compound & system & theory & remark & result \\
\hline
bare TiN(100) & reaction Mo(CO)6 → Mo(CO)5* + CO* at a full inhibitor layer of butanal (bound by butanal → C4H7O* + ½ H2; 5.6 per nm²), less one molecule per cell,, 1.78 nm² cell & r2SCAN+rVV10 & not checked against measurements; other bonds change too; the inhibitors move aside, over an unknown barrier & transition-state energy (relative to the separated reactants) 1.23 eV; activation barrier (from the adsorbed state) 1.80 eV; shift of the transition-state energy by the inhibitor (inhibited less uninhibited surface, each at its best site) 2.31 eV; reaction energy (from the separated reactants to the adsorbed products) 0.49 eV \\
clean Cu(111) surface & reaction [C5H7O2]* + Ru(chd)(CO)3 → [C5H7O2]Ru(chd)(CO)2* + CO (Ru(chd)(CO)3 = tricarbonyl(1,3-cyclohexadiene)ruthenium) at a full inhibitor layer of acetylacetone (enol) (bound by Hacac → C5H7O2* + ½ H2; 2.7 per nm²), slab cell with a surface area of 1.48 nm² & optB88-vdW//r2SCAN+rVV10 & not checked against measurements; a structure isn't fully relaxed; from a constrained structure, not a true saddle & transition-state energy (relative to the separated reactants) 1.60 eV; activation barrier (from the adsorbed state) 2.09 eV \\
amorphous HfO$_{2}$ with 6.7 × 10¹⁴ F atoms/cm² & reaction Ru(tmm)(CO)3 → Ru(tmm)(CO)2* + CO (Ru(tmm)(CO)3 = tricarbonyl(trimethylenemethane)ruthenium) at a full inhibitor layer of aniline (bound by aniline → aniline*; 3.3 per nm²), slab cell with a surface area of 1.19 nm² & ωB97M-V//r2SCAN+rVV10 & not checked against measurements; from a constrained structure, not a true saddle; one patch of a glass that a learned potential made; the slab has a lower form & transition-state energy (relative to the separated reactants) 1.63 eV; activation barrier (from the adsorbed state) 2.32 eV; shift of the transition-state energy by the inhibitor (inhibited less uninhibited surface, each at its best site) 0.89 eV \\
0.50 ML O/W(110) in the (2×1) phase (3-fold hollow sites) & reaction HfCl4 → HfCl3* + Cl* at a full inhibitor layer of (dimethylamino)trimethylsilane (bound by SiMe3(NMe2) → SiC3H9* + C2H6N*; 1.2 per nm²), less one molecule per cell,, slab cell with a surface area of 1.70 nm² & optB88-vdW//r2SCAN+rVV10 & not checked against measurements & transition-state energy (relative to the separated reactants) -1.93 eV; activation barrier (from the adsorbed state) 0.00 eV; reaction energy (from the separated reactants to the adsorbed products) -1.90 eV \\
bare Ru(0001) & reaction Al(iBu)3 → Al(iBu)2* + iBu* (Al(iBu)3 = triisobutylaluminium) at a full inhibitor layer of butanethiol (bound by BuSH → C4H9S* + ½ H2; 5.7 per nm²), 1.57 nm² cell & rev-vdW-DF2//r2SCAN+rVV10 & not checked against measurements; a surface atom is drawn up, over an unknown barrier; the top may be a constrained point on the way into the layer & transition-state energy (relative to the separated reactants) 6.93 eV \\
a-SiO$_{2}$ with an OH site density of 4.1 sites/nm² & reaction O-H* + Ru(tmm)(CO)3 → O-Ru(CO)3(tmm·H)* (Ru(tmm)(CO)3 = tricarbonyl(trimethylenemethane)ruthenium) at a full inhibitor layer of (dimethylamino)dimethyl(3,3,3-trifluoropropyl)silane (bound by SiMe2(C2H4CF3)(NMe2) + H* → SiC5H10F3* + C2H7N; 2.1 per nm²), slab cell with a surface area of 1.45 nm² & r2SCAN+rVV10 & not checked against measurements; from a constrained structure, not a true saddle; one patch of a glass that a learned potential made; the slab has a lower form & transition-state energy (relative to the separated reactants) 0.95 eV; activation barrier (from the adsorbed state) 1.59 eV; shift of the transition-state energy by the inhibitor (inhibited less uninhibited surface, each at its best site) 0.78 eV \\
a-Al$_{2}$O$_{3}$ with an OH site density of 7.2 sites/nm² & reaction O-H* + MoCl5 → O-MoCl4* + HCl at a full inhibitor layer of octylphosphonic acid (bound by OctPO3H2 → OctPO3H2*; 4.5 per nm²), less one molecule per cell,, slab cell with a surface area of 1.11 nm² & r2SCAN+rVV10 & not checked against measurements; from a constrained structure, not a true saddle; one patch of a glass that a learned potential made; the reference layer relaxed to a lower form; the slab has a lower form; the true top may be higher & transition-state energy (relative to the separated reactants) 0.13 eV; activation barrier (from the adsorbed state) 1.19 eV; shift of the transition-state energy by the inhibitor (inhibited less uninhibited surface, each at its best site) 1.44 eV \\